We ran B3LYP-D4/C-PCM on the third intermediate along the aqueous HF2⁻ etching pathway of SiGe, modeled as Si-Ge bond cleavage in the Si(OH)F2-GeH3 cluster (3 further explicit waters, etchant at 1 mol/L, associative path; at this point: with the bond broken and a new group on the center) and found that its Si-Ge distance (bond to the leaving group) is 5.973 Å.
When a freestanding 1.14-nm-thick (110)-oriented thin film of orthorhombic TiSi2 (space group Cmcm) (20 atomic planes, both surfaces truncated at the Si plane 0.40 Å above the next Si plane) is calculated with PBEsol on rescaled r2SCAN geometries (remark: this method missed its lab check on elements' work functions), the work function is 4.96 eV.
When gaseous Zr(GeH3)Cl3 (name: trichloro(germyl)zirconium) is calculated with binary-encounter-Bethe (BEB) theory on G0W0 levels//ωB97X-D3(BJ) (remark: not checked against measurements), the peak total electron-impact ionization cross section is 19.3 Å² and the electron energy at the peak of the ionization cross section is 66 eV.
When one phosphorus atom captured by a single vacancy in cubic W (space group Pm-3n) (lowest-energy W site) is calculated with r2SCAN+rVV10 on rescaled r2SCAN geometries (remark: not checked against measurements), the log10 of the vacancies per host atom needed to trap half of the P (100 °C) is -94.5, the log10 of the vacancies per host atom needed to trap half of the P (400 °C) is -52.8 and the log10 of the vacancies per host atom needed to trap half of the P (800 °C) is -33.4.
When the reaction CH3CH2I* → C2H5* + I* on Mo(110) precovered with 10.7 O per nm² (1.12 nm² cell) is calculated with harmonic transition-state theory on r2SCAN+rVV10//rev-vdW-DF2 (remark: the same calculation in rev-vdW-DF2 missed its lab check on clean surfaces' barriers; the layer has a lower arrangement that the search missed; the barrier may be too high, as the path starts above the reactants' lowest state; the layer rearranges into a higher form than its reference, and a lower one may exist; any barrier to entering the layer is left out), the log10 of the reaction probability per collision from the gas (300 °C, if the layer doesn't block it) is 0.0.
When a complex of a Ga-on-As antisite defect and C incorporated on the As sublattice in zincblende GaAs (charge 0, spin 1/2, about Cs symmetry, nucleus: Ga with 4 As at 2.45 to 2.48 Å, 6.04 Å from the atom with the most spin, mean of 2 alike) is calculated with r2SCAN on HSE06 geometries (remark: probably depends on the cell's size), the net spin on the atom (in its Voronoi cell) is 0.013 electrons.
We ran r²SCAN on interstitial oxygen near the interface between amorphous ZrO2 and the underlying amorphous SiO2 (distance to interface 1 = 0.8 Å, in a-ZrO2, CN(O) = 2 at q = +2, CN(Zr) = 3 at q = -2) (remark: one site in one model; shallow levels aren't counted; the defect moves or rebonds away from this site; its depth differs with its charge) and found that its stable charge with the Fermi level at the VBM of amorphous ZrO2 is 2 e and its stable charge with the Fermi level at the CBM of amorphous ZrO2 is -2 e.
When Ag on Zn's site next to N on O's site in wurtzite ZnO (space group P63mc) (in its lowest form at each charge) is calculated with HSE (remark: not checked against measurements), the transition level above the valence band top at a hydrostatic volume change of -1.5% (0/-1) is 1.292 eV, the transition level above the valence band top at a hydrostatic volume change of +1.5% (0/-1) is 1.290 eV, the transition level above the valence band top at -2% biaxial strain in the (001) plane (0/-1) is 1.319 eV, the transition level above the valence band top at +2% biaxial strain in the (001) plane (0/-1) is 1.283 eV, the transition level above the valence band top at -1% strain under uniaxial stress along [100] in the most favourable orientation (0/-1) is 1.293 eV and the transition level above the valence band top at +1% strain under uniaxial stress along [100] in the most favourable orientation (0/-1) is 1.288 eV.
We ran HSE06 ΔSCF on r2SCAN geometries on an In atom (with a share of the trapped electrons; neighbours O at 2.17, 2.19, 2.19 and 2.27 Å; nearest metal In at 2.99 Å; 1.89 Å from the defect) at an O vacancy with one H 2.9 Å away (charge -1; as H on metal; the missing O was bonded to 3 In and 1 Zn; the metals nearest to the vacant site are In at 1.9 Å, In at 2.1 Å, Zn at 2.2 Å, In at 2.2 Å and In at 3.6 Å) in amorphous In-Ga-Zn oxide (In:Ga:Zn = 4:1:1) (remark: not checked against measurements; a learned potential made the glass; it may ionize in a larger cell; metals trap two of the electrons, and in HSE06 such forms are almost never as stable as charge +1; without the cell's charged background, about 0.2 eV higher per unit of positive charge) and found that its core-level In 3d binding-energy shift (relative to its element's mean in the defect-free film) is -0.68 eV.
When the etch step COF2(g) → COF (on 1 P) + F (on 1 Ga) (COF2 breaking its C-F bond) on bare GaP(110) (1.25 nm² cell) is calculated with RPBE//r2SCAN+rVV10 (remark: not checked against measurements), the reaction energy (from the separated reactants to the product) is -0.57 eV.
We ran ωB97M-V/C-PCM//B3LYP-D4 on the reaction of HF and H3O⁺ with GeH(OH)2-GeH3 in water breaking the Ge-Ge bond (cluster model of Ge) (3 extra explicit H2O, [preassociated etchant] = 1 M, associative mechanism) (remark: this method missed its lab check; in ωB97M-V/SMD it lies below a neighboring minimum, so is no barrier from that side) and found that its Gibbs energy of the first transition state relative to the separated reactants (Ge-F forms and 2 H transfers, 25 °C) is 72.9 kJ/mol.
When Be diffusion along the coincidence interface of Rh(111) with O-terminated α-quartz SiO2(0001) (matched at 13:4 surface cells, rotated by 13.9°, SiO2 strained by -1.5% and -1.5%) is calculated with RPBE (remark: the same calculation in r2SCAN missed its lab check; an idealized interface), the activation energy including any defect formation (along [-101]) is 1.27 eV, the activation energy including any defect formation (along [1-21]) is 1.27 eV, the activation energy in the easiest direction minus the bulk's is -1.51 eV and the activation energy in the easiest direction minus the bulk's, plus the segregation energy is -4.49 eV.
When the C interstitial at the coincidence-lattice interface between C54 TiSi2(001) and N-terminated TiN(111) (1 solute per 1.38 nm², 7:19 surface-cell coincidence, twist 4.2°, TiN strain -3.1% and -3.6%, axes set so that a < b < c) is calculated with RPBE (remark: the same calculation in r2SCAN missed its lab check; an idealized interface, with no sites tried inside the TiN; may depend strongly on the coverage; the host has moments that may be an artifact; the conductor would break within itself first; the fracture surfaces are metastable), the Rice-Wang change in the work of separation per solute atom (negative if embrittling) (solute on the TiSi2 fracture surface) is -0.69 eV.
When the reaction Si(SiH3)4(g) + H* → Si(SiH3)3* + SiH4(g) (exchange with a surface group; the two bonds swap partners) at a surface Si atom on Si(111) surface covered with adsorbed hydrogen (cell cross-section 1.15 nm² parallel to the surface) is calculated with rev-vdW-DF2//r2SCAN+rVV10 (remark: not checked against measurements), the adsorption energy before reaction (negative if bound) is -0.37 eV, the reaction energy (from the separated reactants to the separated products) is -0.44 eV, the reaction energy (from the separated reactants to the adsorbed products, before desorption) is -0.55 eV and the desorption energy of the gaseous product is 0.11 eV.
We ran PBEsol on HSE06 geometries on a complex of Al incorporated on the Si sublattice and Al incorporated on the Si sublattice in zircon-type HfSiO4 (charge -1, spin 1/2, about Cs symmetry, nucleus: Al with 4 O at 1.72 to 1.73 Å, part of the defect, 3.29 Å from the atom with the most spin) (remark: this charge is never the stable one; the isotropic part lacks core polarization) and found that its isotropic ²⁷Al hyperfine coupling a is -6.50 MHz and its axial ²⁷Al hyperfine coupling b (A∥ = a + 2b) is 0.28 MHz.
We ran a mean-field microkinetic model on r2SCAN+rVV10//rev-vdW-DF2 (worse than guessing on published processes) on thermal ALD of Pt on Pt(111) from Pt(CH3)2(cod), then chd (doses: 10 Pa for 2 s then 100 Pa for 10 s, with 5 s purges, chd: 1,3-cyclohexadiene, cod: 1,5-cyclooctadiene) (remark: this model missed its lab check; the precursor already loosens a ligand as it lands; the model has no sink for the precursor's carbon, so any that stays limits growth; no growth of Pt, with solid C favoured; that may be false, as this functional puts deposition too far uphill) and found that its net Pt growth per cycle (200 °C) is 0.00 atoms/nm², its net Pt growth per cycle (300 °C) is 0.025 atoms/nm² and its net Pt growth per cycle (400 °C) is 0.00 atoms/nm².
When interstitial Ir in amorphous Zn2SiO4 (q = +2, midgap Fermi level, mean over the most stable site in each supercell) is calculated with PBEsol on r2SCAN geometries (remark: not checked against measurements; a learned potential made the glass), the solution energy (against bulk Ir) is 2.12 eV and the solution energy (against a free Ir atom) is -6.25 eV.
When the reaction Ru(PhEt)(chd)(g) + 28 H2O(g) → Ru(s) + 14 CO2(g) + 37 H2(g) (PhEt: ethylbenzene, chd: 1,3-cyclohexadiene) is calculated with rev-vdW-DF2 (remark: this method missed its lab check, putting depositions too far uphill), the electronic reaction energy is 12.92 eV, the reaction free energy with each gas at 1 bar (200 °C) is -4.93 eV, the reaction free energy with each gas at 1 bar (300 °C) is -7.28 eV and the reaction free energy with each gas at 1 bar (400 °C) is -9.74 eV.
When InAs (F-43m) with a substitutional mercury concentration of 1.1×10²¹ cm⁻³ (6.25% of the indium sublattice) (ordered doping with neutral centers, lattice parameters constrained to undoped r2SCAN+rVV10 values, excluding spin-orbit coupling) is calculated with TASK on r2SCAN geometries (remark: the same calculation in HSE06 missed its lab check), the calculated change in the band gap (undoped host with as many holes in jellium) is 0.024 eV, the rise of the absorption edge (undoped host with as many holes in jellium) is 0.595 eV, the optical effective mass (undoped host with as many holes in jellium) is 0.490 m_e and the unscreened plasma energy (undoped host with as many holes in jellium) is 1.77 eV.
We ran r2SCAN+rVV10 on a 6-atom Re cluster on α-cristobalite SiO2(101) with 4.9 single silanols per nm² (remark: this method missed its lab check; reactions weren't searched for, so a lower one may exist) and found that its energy of a form that breaks surface bonds, relative to the lowest intact form is -2.24 eV.
When an O atom (bonded to 2 In and 1 Ga; 3.12 Å from the defect) at an O vacancy (charge 0; the missing O was bonded to 1 In and 2 Ga; nearest metals Ga at 1.5 Å, In at 1.9 Å, Ga at 2.4 Å, In at 3.2 Å and Ga at 3.6 Å) in amorphous indium-gallium oxide (1:2 In:Ga) is calculated with LAK on r2SCAN geometries (remark: such values missed their lab check; a learned potential made the glass), the quadrupole coupling C_Q of ¹⁷O is 4.75 MHz.
When the product complex of the gas-phase oxygen transfer Rh(EtCp) + N2O → RhO(EtCp) + N2 (2S+1 = 3) is calculated with PW6B95-D3(BJ)//ωB97X-D3(BJ) (remark: not checked against measurements), the enthalpy at 298 K relative to the separated reactants is -233.9 kJ/mol.
When an H atom (neighbours Zn at 1.68 Å (which has 3 O), In at 2.13 Å (5 O); nearest O at 2.69 and 3.08 Å) at an O vacancy holding one H (charge 0; as H on metal; the missing O was bonded to 2 In and 1 Zn; nearest metals In at 2.1 Å, Zn at 2.2 Å, In at 2.4 Å, Ga at 3.1 Å and Ga at 3.8 Å) in a-InGaZnO4 at a low density of 4.75 g/cm³ is calculated with HSE06 on r2SCAN geometries (remark: not checked against measurements; a learned potential made the glass; it may ionize in a larger cell; this form is never the stable one in HSE06), the isotropic ¹H hyperfine coupling is 46.8 MHz, the principal ¹H hyperfine value (smallest in size) is 41.4 MHz, the principal ¹H hyperfine value (middle in size) is 42.3 MHz and the principal ¹H hyperfine value (largest in size) is 56.8 MHz.
We ran r2SCAN-D4/SMD//B3LYP-D4 on the aqueous oxidation of the Ge-Si bond of Ge(SiH3)(OH)F-SiH3 (a cluster model of SiGe) by HO2⁻ (3 further explicit waters, etchant at 1 mol/L, multistep oxidation) (remark: this method missed its lab check; the change with temperature is unreliable; ωB97M-V's barriers for Ge and SiGe are far above those from measured etch rates) and found that its log10 of the Eyring rate per bond in s⁻¹ (80 °C, 1 mol/L of etchant) is 9.7.
We ran BEEF-vdW on rescaled rev-vdW-DF2 geometries on Cu in place of one Ni atom 4.3 Å below the Al-terminated NiAl(100) surface (remark: the same calculation in rev-vdW-DF2 missed its lab check on pure metals; the clean slab may be magnetic) and found that its substitution energy (Cu taken from solid Cu, Ni returned to ferromagnetic solid Ni) is 0.91 eV.
When Rh impurity in hexagonal HfB2 (space group P6/mmm) (chemical potentials bounded by the elemental phases or spontaneous vacancy formation, competing compounds not considered) is calculated with PBEsol on r2SCAN geometries (remark: the same calculation in r2SCAN missed its lab check; may not be converged with the cell's size; this route is in doubt), the equilibrium activation energy of diffusion by Hf vacancies, from its most stable site (Hf-rich) is 11.71 eV and the equilibrium activation energy of diffusion by Hf vacancies, from its most stable site (B-rich) is 6.55 eV.
We ran optB88-vdW//rev-vdW-DF2 on the reaction 12/5 Ti5Si3(s) + Ti(CH3)Cl3(g) → 9/5 Ti5Si4(s) + 3/2 TiCl2(s) + 3/2 TiH2(s) + TiC(s) (remark: this method missed its lab check, putting depositions too far uphill) and found that its electronic reaction energy is -3.82 eV, its reaction free energy with each gas at 1 bar (200 °C) is -2.49 eV, its reaction free energy with each gas at 1 bar (300 °C) is -2.19 eV and its reaction free energy with each gas at 1 bar (400 °C) is -1.90 eV.
We ran r²SCAN on Sb on the Si site at the (114)[1-10] symmetric tilt grain boundary in C11b WSi2 (Si substitutional site, 0.7 Å off the boundary plane, 1 solute/0.82 nm²) (remark: not checked against measurements) and found that its segregation energy from a substitutional site in bulk WSi2 (negative if bound) is -0.01 eV.
When an In atom (bonded to 5 O; to 6 O without the defect; 2.26 Å from the defect) at an O vacancy (charge +2; the missing O was bonded to 2 In, 1 Ga and 1 Zn; nearest metals In at 2.3 Å, In at 2.3 Å, Ga at 2.3 Å, Zn at 2.4 Å and Ga at 3.6 Å) in a-InGaZnO (In:Ga:Zn = 3:2:1) is calculated with r²SCAN (remark: not checked against measurements; a learned potential made the glass; includes a lasting rearrangement of the glass; without the cell's charged background, about 0.2 eV higher per unit of positive charge; with the core hole its sign may differ), the initial-state In 1s binding-energy shift (relative to its element's mean in the defect-free film) is 0.66 eV and the initial-state In 1s binding-energy shift (relative to the same atom without the defect) is 0.47 eV.
When a Ga atom (neighbours O at 1.95, 1.96, 1.99 and 2.02 Å; nearest metal Ga at 2.99 Å; 1.83 Å from the defect) with the most spin in its sphere at an O vacancy holding one H (charge 0; as H on metal; the missing O was bonded to 3 Ga; nearest metals Ga at 1.8 Å, Ga at 2.1 Å, Ga at 2.1 Å, In at 3.2 Å and Ga at 3.4 Å) in amorphous indium-gallium oxide (1:5 In:Ga) is calculated with HSE06 on r2SCAN geometries (remark: not checked against measurements; a learned potential made the glass; it may ionize in a larger cell; this method's Ga and In couplings were 30 to 70% too small in two measured radicals; the isotropic part lacks core polarization; this form is never the stable one in HSE06), the isotropic ⁶⁹Ga hyperfine coupling is 1970 MHz, the principal ⁶⁹Ga hyperfine value (smallest in size) is 1920 MHz, the principal ⁶⁹Ga hyperfine value (middle in size) is 1921 MHz and the principal ⁶⁹Ga hyperfine value (largest in size) is 2068 MHz.
When an O atom (of a hydroxyl; neighbours Ga at 1.88 Å (which has 5 O), In at 2.21 Å (6 O); H at 0.971 Å; 0.97 Å from the defect) at interstitial H (charge +1; as a hydroxyl; nearest metals Ga at 2.4 Å, In at 2.4 Å, Zn at 2.5 Å, Ga at 2.6 Å and Ga at 2.9 Å) in amorphous In-Ga-Zn oxide (In:Ga:Zn = 2:3:1) (1 eV broadening, energy scale calibrated to ZnO's measured peak) is calculated with r2SCAN with a full core hole (remark: not checked against measurements; a learned potential made the glass), the peak cross-section of the O K-edge absorption (1st of 3 peaks) is 1.48 Mb, the peak cross-section of the O K-edge absorption (2nd of 3 peaks) is 0.98 Mb and the peak cross-section of the O K-edge absorption (3rd of 3 peaks) is 0.56 Mb.
When an In atom (neighbours O at 2.08, 2.10, 2.14 and 2.30 Å; H at 1.88 Å; nearest metal In at 3.29 Å; 1.88 Å from the defect) at an O vacancy holding two H (charge +2; as one H on metal and a hydroxyl; the missing O was bonded to 3 In; nearest metals In at 2.2 Å, In at 2.3 Å, In at 2.4 Å, In at 3.2 Å and In at 3.2 Å) in amorphous In2O3 is calculated with LAK ΔSCF on r2SCAN geometries (remark: not checked against measurements; a learned potential made the glass; without the cell's charged background, about 0.2 eV higher per unit of positive charge), the core-level In 3d binding-energy shift (relative to its element's mean in the defect-free film) is 0.35 eV.